DFT results

hybrid DFT (HSE06) predicts that trigonal Ba6As4BiSb in P31m has a mixing enthalpy with respect to P-62m Ba3As2Bi and P-62m Ba3As2Sb of 0.717 meV per atom.